Task: estimate the HSE06 result for an O atom (bonded to 1 H at 0.96 Å and 2 Hf at 2.09 to 2.11 Å; bonded to the added H; 0.3 Å into the monoclinic HfO2 from the interface) at interstitial H (charge +1; 0.4 Å into the amorphous SiO2 from the interface) in a stack of monoclinic-phase (001) HfO2 on top of a-SiO2 (remark: one small model of the interface).
Answer: oxygen partial atomic charge (IAO scheme, ground state) -0.73 e

Q: What does r2SCAN+rVV10 give for a single W adatom on Cu(100) with In in a quarter of its top layer (remark: the adatom is metastable, as it's lower once it enters or rearranges the surface; functionals disagree on its spin; the added element's arrangement is assumed)?
A: The closest Cu separation at the energetically most favourable adsorption site is 2.45 Å, the vertical adatom height in the most favourable adsorption site, referenced to the clean surface's outermost atom is 1.31 Å, the net Bader charge at the lowest-energy adsorption site is 0.20 e and the abs(μ_spin) on the adatom (Hirshfeld, lowest site) is 3.34 Bohr magnetons.

Q: What does PBE0-D3(BJ)//ωB97X-D3(BJ) give for the gas-phase dissociation Al(CH2SiMe3)Cl2 → AlCl2 + CH2SiMe3 (remark: not checked against measurements)?
A: The bond cleavage energy at 0 K is 3.54 eV.

Task: estimate the optB88-vdW on rev-vdW-DF2 geometries result for an ordered monolayer of the thiol C8H18S (R-SH → RS* + H*, R = octyl, H* on a surface anion) on bare (111) surface of Cu2O (remark: this kind of calculation missed its lab check; a non-stoichiometric surface may be more stable; at one density or more, the molecules pull a cation off the surface, and may etch it; at one density or more, includes a rearrangement of the surface).
Answer: preferred areal density based on per-molecule energy (3.23 versus 4.84) 3.23 molecules/nm²

Q: What does HSE06-D3(BJ)//r2SCAN+rVV10 with a CCSD(T) cluster correction give for the etch step I(g) → I (on the site's own Ge), with the surface's Ge-I parted (the first reaction of I• near the Ge-Si back bond of (*Si)GeI3) on Si(111) with one H on each top Si atom (1.15 nm² cell) (remark: not checked against measurements; without the halogen atom's spin-orbit coupling)?
A: The pre-reaction adsorption energy, negative for a bound state is -0.37 eV and the reaction energy relative to the separated reactants is -0.41 eV.

Task: estimate the ωB97M-V without VV10//ωB97X-D3(BJ) result for gaseous SiCpCl3 (name: trichloro(cyclopentadienyl)silane) (remark: not checked against measurements).
Answer: mean electronic polarisability at zero frequency 17.6 Å^3

Q: What does LDA give for a stack of MoS2, MoS2 and WS2 (bottom to top) in AbA BcB CbC stacking (sites lettered from the bottom, anions in capitals, strained to a common lattice) (remark: not checked against measurements)?
A: The computed VBM–CBM gap is 0.97 eV.

Task: estimate the RPBE on r2SCAN geometries result for Sb substituted at the W position in non-crystalline WN (mean over sites) (remark: not checked against measurements; a learned potential made the glass; some hops differ from the host atom's; only 1 site gave a value; sites were chosen for an easy hop of the host's atom).
Answer: energy gained on bringing a W vacancy from far away to a neighbouring site 0.04 eV and E_a(vacancy hop) − E_a(W self-hop), from barrier difference minus vacancy binding -1.07 eV

Task: estimate the r2SCAN+rVV10 result for bis(cyclopentadienyl)ruthenium adsorbed on TiN(111):F (one F in each N site of the next layer to grow) (0.93 nm² cell).
Answer: d_min(H_molecule–F_surface) 2.44 Å and Bader charge of the adsorbate 0.02 e

Task: estimate the transition-state theory on ωB97M(2)//PBE0-D3(BJ) result for the gas-phase reaction B(iPr)Cl2 → BHCl2 + propene (remark: not checked against measurements).
Answer: log10 of the high-pressure-limit unimolecular rate constant k∞ in s⁻¹ at 200 °C -7.1, log10 of the high-pressure-limit unimolecular rate constant k∞ in s⁻¹ at 300 °C -3.7 and log10 of the high-pressure-limit unimolecular rate constant k∞ in s⁻¹ at 400 °C -1.2

Task: estimate the B3LYP-D4/C-PCM result for the second intermediate in the aqueous cleavage of the P-O bond of PO(OH)2-OPO(OH)2 (a cluster model of phosphosilicate glass) by HF with H3O⁺ (3 further explicit waters, etchant at 1 mol/L, its parts already together, associative path; at this point: adduct).
Answer: P(central)–O(leaving) bond length 1.694 Å, P-F bond length (entering group) 1.673 Å and new bond–leaving group bond angle 179 °

Q: What does r2SCAN+rVV10 give for tetragonal P42/nmc ZrO2 co-doped with Nb on 3.12% of cation sites and N on 1.56% of anion sites (stress-free, one quasi-random Zr31NbO63N cell) (remark: this method missed its lab check)?
A: The E − E_Pca2_1 is 24.7 meV per formula unit.

Q: What does rev-vdW-DF2 with spin-orbit coupling give for a stack of MoSe2, WSe2 and WSe2 (bottom to top) in AbA CaC BcB stacking (sites lettered from the bottom, anions in capitals, strained to a common lattice) (remark: not checked against measurements)?
A: The VBM at K relative to the vacuum level above is -5.043 eV, the share of the VBM partial charge density in layer 1 from the bottom is 0.00 %, the share of the VBM partial charge density in layer 2 from the bottom is 99 %, the share of the VBM partial charge density in layer 3 from the bottom is 1 %, the conduction band edge at a fraction 0.56 of the path from Γ to K with respect to the vacuum level above the slab is -4.051 eV and the layer 1 contribution to the CBM (layers counted from the bottom) is 31 %.

Task: estimate the PBE0-D3(BJ)/SMD//B3LYP-D4 result for Si–C bond cleavage in the SiC or SiCO cluster model Si(OH)2F-CH2SiH3 by OH⁻ in aqueous solution (3 further explicit waters, etchant at 1 mol/L, associative path) (remark: this method missed its lab check).
Answer: maximum Gibbs energy rise from the reactants or any minimum to a later transition state at 25 °C 116.3 kJ/mol and log10 of the pseudo-first-order Eyring rate constant per bond in s⁻¹ at 25 °C and 1 mol/L etchant -7.6

Q: What does ωB97X-D3(BJ) give for the TS of the addition channel leading to Mo(BCl2O)Cl5 in the gas-phase reaction of MoOCl4 with BCl3 (singlet path, step 1 of 2)?
A: The absolute value of the imaginary frequency is 265 cm⁻¹ and the Σq_Hirshfeld (atoms of reactant 1) is 0.06 e.

Q: What does r2SCAN+rVV10 give for an antiparallel SnSe2 homobilayer switching from AbC AcB to AbC BaC stacking by interlayer sliding (at +2% biaxial strain, sites lettered from the bottom, anions in capitals) (remark: not checked against measurements)?
A: The maximum shear stress along the interlayer sliding path is 396 MPa, the C11 (2D, monolayer) is 59.9 N/m and the C12 (2D, monolayer) is 13.6 N/m.